Simulation summary

compound  symmetry  system  method  remark  E_form [eV]
BaOs4Sb12 skutterudite  -  neutral Sb antisite on the Os site, vs. pure elements, 34 atoms/cell  PBEsol  -  0.87
trigonal PtBi2 (platinum dibismuthide)  P-3m1, trigonal  neutral interstitial O, Bi-rich environment, 27 atoms per supercell  MACE-MPA-0 (machine-learned potential)  doubtful: it relaxed to a cell whose proportions differ from the given one's by over 8%  -0.92